DFT results

r2SCAN meta-GGA gives trigonal ZnZrN (P3m1) a density of 6.41 g/cm³, an energy above competing phases of 296 meV/atom, a cohesive energy of 4.99 eV/atom and a states at Fermi level of 0.36 per eV per atom.
r²SCAN+rVV10 gives hexagonal Rb₂BeC₁₇ (P6̄2m) a density of 2.30 g/cm³, an energy above competing phases of 163 meV/atom and a cohesive energy of 6.74 eV/atom.